Simulation summary

r2SCAN run on Ga7N5P2 [I-4m2], -2% uniaxial strain along [001] finished: strain energy Es = 2.205 meV per atom, uniaxial stress (tension positive) = -2.441 GPa
PET-MAD-S 1.6+D3(BJ) (machine-learned potential) run on β-beryllium oxide, (100)-plane biaxial strain: +2% finished: strain energy Es = 7.426 meV per atom, mean in-plane stress σ∥ (positive = tensile) = 8.386 GPa
PET-OMat-S (machine-learned potential) run on NbAu5 [Cmmm], -1% biaxial strain in the (001) plane finished: strain energy Es = 1.093 meV per atom, mean in-plane stress σ∥ (positive = tensile) = -0.944 GPa
SevenNet-0 (machine-learned potential) run on BaIn₃Mg [I-4m2], [100] axis strained uniaxially by -1.5% finished: strain energy Es = 0.605 meV per atom, uniaxial stress (tension positive) = -0.406 GPa